DFT results

crystal, space group, functional, remark, effective mass of electrons [m_e]
CdZn4Te4S, I-4, TASK, -, 0.15
AuCuInGaTe2Se2, P1, HSE06 hybrid DFT, -, 0.07
PbN3Cl, P2_1/m, LAK, -, 0.70
TiSi2C3, P3m1, r2SCAN meta-GGA, doubtful, 0.79
KAlGe, P-6m2, r2SCAN meta-GGA, doubtful, 0.32
CsLiSeO4, F-43m, DFT (PBEsol), -, 0.70
AcAg2BSe3S, P1, r2SCAN meta-GGA, -, 0.51
BeCd3TeSe3, R3m, BEEF-vdW, -, 0.10
Cu2SbNS8, C2, r²SCAN+D3(BJ), doubtful, 1.16
ScVO4, Cmcm, DFT (PBEsol), -, 1.07
Na2CdGeTe2Se2, C2, HSE06 hybrid DFT, -, 0.18
Mg2AsPSe6, R3, r²SCAN+D3(BJ), -, 0.60